Computed values

r2SCAN+U+rVV10 run on LiAgCuBr4 (Imma) finished: electronic DOS at the Fermi energy = 0.090 per eV per atom
r2SCAN run on Mg4NiBi (C2/c) finished: electronic DOS at the Fermi energy = 0.37 per eV per atom
r2SCAN run on CaLaRh2 (P4/mmm) finished: electronic DOS at the Fermi energy = 0.33 per eV per atom
r2SCAN run on In7Bi (I4/mmm) finished: electronic DOS at the Fermi energy = 0.42 per eV per atom